Calculated properties

- ScMoO4 (space group P2/c): r²SCAN bulk modulus 136 GPa
- orthorhombic La$_{3}$B$_{2}$N$_{4}$ (space group Immm, #71), no spin: r²SCAN ρ 6.40 g/cm^3, atomisation energy per atom 6.33 eV/atom, density of states at the Fermi energy 0.117 per eV per atom [expt.: La3B2N4 (orthorhombic, Immm): density 6.42 g/cm³ (calculated from X-ray cell, X-ray diffraction)]
- FeZn2 (space group Cmcm): r²SCAN highest magnetic moment on any atom 2.72 μ_B, magnetization 0.76 T, Fermi-level spin polarization magnitude 10 %, E(lowest non-FM order) − E(FM) 13 meV per magnetic atom
- monoclinic Sr$_{3}$Si$_{2}$As$_{4}$ (space group C2/c, #15): HSE valence band complexity factor N$_{v}$*K* from HSE06 1.5, smallest principal hole effective mass (HSE06) 0.28 m_e, maximum effective mass of holes over all directions with the HSE06 hybrid functional 1.71 m_e, HSE06 minimum direct VB1–VB2 splitting near the VBM 0.11 eV, assured hole Fermi surface complexity factor (HSE06) 1.5, assured hole DOS mass m$_{dh}$ calculated with the HSE06 hybrid functional 0.69 m_e
- orthorhombic Zr$_{3}$GaN (space group Cmcm, #63): r²SCAN cell volume per atom 17.2 Å3/atom
- orthorhombic Hf$_{2}$NbC$_{3}$ (space group Pnma, #62): r²SCAN elastic shear modulus 209 GPa, elastic modulus (E) 497 GPa
- AgCu2SbSe4 (space group I-4): r2SCAN+rVV10 elastic shear modulus 17 GPa, elastic modulus (E) 48 GPa
- tetragonal HeBa$_{3}$In$_{2}$O$_{6}$ (space group I4/mmm, #139): r2SCAN+rVV10 ρ 6.43 g/cm^3, energy relative to competing phases 43 meV atom⁻¹, atomisation energy per atom 4.65 eV/atom